Computed values

Co2 Fe3 Ni1 [#65] by DFT (PBE) -> formation energy -0.02 eV atom⁻¹
Al3P2As [P-3m1], +3% biaxial strain in the (0001) plane by rSCAN -> D(E) averaged from about 0.2 eV below to about 0.2 eV above E_F 0.321 states/eV per atom